Simulation summary

At the DFT-r2SCAN level, Co3 Ge3 Zr1 (space group Pnma) shows a net magnetic moment of 0.00 μB per atom.

According to DFT-r2SCAN, Mg1 O1 Sr1 (space group P4/nmm) (no spin) has a volume of 24.9 Å³ per atom.

At the r2SCAN+rVV10 level, GaCl2F (space group P-1) shows a formation energy of -1.85 eV per atom.

According to DFT-r2SCAN, Ba1 In2 Se6 Zr1 (space group P1̄) has a volume of 32.0 Å³ per atom.

At the DFT-r2SCAN level, TiTa7Fe4Ir6Sn8 (space group R3m) shows a shear modulus of 82 GPa and a Young's modulus of 213 GPa.

According to r2SCAN+rVV10, Cu1 F8 Ta1 (space group C222₁) has a largest atomic moment of 1.16 μB, a magnetisation of 0.00 T and a lead of parallel spins over the best other order of -162 meV per magnetic atom.

At the DFT-r2SCAN level, Ga1 Li1 Mn2 (space group P4/mmm) shows a net magnetic moment of 0.00 μB per atom.

According to DFT-r2SCAN, the (1 0 0) γ′-vanadium pentoxide surface (space group Pnma) has a surface energy of 0.25 J/m².

According to r2SCAN+rVV10, Fe1 In2 Te4 (space group Cm) has a shear modulus of 13 GPa and a Young's modulus of 35 GPa.

According to DFT-r2SCAN, Au1 Cu2 Pd6 (space group P4₂/mnm) has a net magnetic moment of 0.00 μB per atom.

According to r2SCAN+rVV10, CrH₃ (chromium trihydride) (space group R3̄c) has a density of 2.96 g/cm³ and a cohesive energy of 2.60 eV/atom.

At the r2SCAN with spin-orbit coupling in second variation level, TaFeSi (space group Pnma) shows an orbital moment of the most magnetic atom in r2SCAN of 0.116 μB.

At the r2SCAN+U level, Mn3 O6 Ti1 (space group P31m) shows a formation energy of -2.34 eV per atom.

According to r2SCAN+rVV10, chalcopyrite zinc tin arsenide (space group I4̄2d) has a density of 5.55 g/cm³, an energy above competing phases of -98 meV/atom and a cohesive energy of 3.07 eV/atom. Experimentally, it has a density of 5.53 g/cm³ (298 K, pycnometry).

According to DFT-r2SCAN, Fe₂Se₃ (iron(III) selenide) (space group C2/c) has a density of 4.57 g/cm³ and a cohesive energy of 3.68 eV/atom.

According to DFT-r2SCAN, Ca1 Fe1 Hf1 Mn1 O6 (space group P2₁) has a formation energy of -2.73 eV per atom.